Computed values

crystal & space group & system & theory & energy per atom referenced to the Pm$\bar{3}$m structure [meV atom⁻¹] \\
\hline
lutetium fluoride & Pm$\bar{3}$m & started as R-3c & r2SCAN meta-GGA & 0.00 \\